crystal  symmetry  functional  coefficient of linear thermal expansion parallel to c at 300 K (machine learning force field) [×10⁻⁶ K⁻¹]  experiment
FeB-type hafnium monosilicide  -  a learned potential, quasi-harmonic to first order, on a structure that the potential relaxed and DFT didn't  6.5  -
AlSiCN  P3m1  a learned potential, quasi-harmonic to first order, on a structure that the potential relaxed and DFT didn't  2.6  -
hexagonal niobium disilicide  -  a learned potential, quasi-harmonic to first order, on a structure that the potential relaxed and DFT didn't  6.9  linear thermal expansion coefficient 11.7 10⁻⁶/K (hexagonal)